{"compound": "RbScTe2 (rubidium scandium telluride)", "space_group": "#166", "system": "(11-20) surface, slab thickness = 6.4 Å", "method": "TASK", "CBM depth below vacuum [eV]": 2.49}
{"compound": "AgSnInSe3", "space_group": "Cmcm", "system": "(110) surface, 11.3 Å film", "method": "r²SCAN+rVV10", "CBM depth below vacuum [eV]": 4.82}
{"compound": "BiSe2 (bismuth selenide)", "space_group": "#12", "system": "freestanding sheet, 1 monolayer", "method": "TASK", "CBM depth below vacuum [eV]": 3.57}
{"compound": "YTaN2O", "space_group": "Pnma", "system": "(110) surface, 9.2 Å film", "method": "r²SCAN+rVV10", "CBM depth below vacuum [eV]": 3.35}
{"compound": "MgZn2S2Te", "space_group": "Imm2", "system": "(100) surface, 8.0 Å film", "method": "DFT (LDA)", "CBM depth below vacuum [eV]": 3.63}
{"compound": "BaVS3", "system": "(110) film, about 11 Å thick, with O for the outermost S", "method": "DFT (r2SCAN)", "remark": "doubtful", "CBM depth below vacuum [eV]": 3.32}
{"compound": "NaAsS2 (001)", "space_group": "#15", "system": "slab thickness = 8.2 Å", "method": "vdW-DF2", "CBM depth below vacuum [eV]": 4.19}
{"compound": "SrO2 (strontium oxide)", "space_group": "#71", "system": "(100) surface, slab thickness = 10.5 Å", "method": "HISS", "CBM depth below vacuum [eV]": 0.74}
{"compound": "Rb4OBr2 (100)", "space_group": "#139", "system": "slab thickness = 8.1 Å", "method": "DFT-PBEsol", "CBM depth below vacuum [eV]": 1.77}
{"compound": "CdSe", "space_group": "Pmmn", "system": "(100) surface, 8.6 Å film", "experiment": "CdSe (P63mc): electron affinity 4.95 eV (approximate value)", "method": "hybrid DFT (HSE06)", "CBM depth below vacuum [eV]": 4.11}
{"compound": "Li2HfCl6 (lithium hafnium chloride)", "system": "point defect Br_Cl in a sheet, 1 in every 24 substituted", "method": "HSE12s", "CBM depth below vacuum [eV]": 3.45}
{"compound": "Al2S3 (aluminum sulfide)", "space_group": "#12", "system": "(100) surface, slab thickness = 7.4 Å", "method": "LAK", "CBM depth below vacuum [eV]": 4.20}